DFT results

We ran DFT-r2SCAN on K2HgTe2 in C2/m and found that its calculated smallest direct gap is 2.064 eV. When Hf2ZrS3Se3 in P31m is calculated with rVV10, the calculated smallest direct gap is 1.415 eV. We ran PBEsol+D3(BJ) on a SnGe3(001) slab in Cmcm (slab thickness 8.3 Å, H-passivated) and found that its calculated smallest direct gap is 1.076 eV. When a LaOH(11-20) slab in R-3m (t_film = 8.0 Å) is calculated with DFT-HSE06, the calculated smallest direct gap is 3.875 eV.